First-principles data

We ran GGA-PBEsol on La2ZnTiO6 in R-3 (remark: without LO-TO splitting) and found that its highest-frequency Γ mode without LO–TO splitting is 711 cm^-1. When ordered YSc0.5In0.5N2 in P4/mmm (biaxial ε_∥ = -1%, (001) plane) is calculated with GGA-PBEsol (remark: without LO-TO splitting), the highest-frequency Γ mode without LO–TO splitting is 484 cm^-1. We ran MACE-MPA-0 (machine-learned potential) on HfV2Rh9 in P-3m1 (remark: without LO-TO splitting) and found that its highest-frequency Γ mode without LO–TO splitting is 234 cm^-1. When Cu2ScGaSe4 in I-42m is calculated with r²SCAN (remark: without LO-TO splitting), the highest-frequency Γ mode without LO–TO splitting is 273 cm^-1.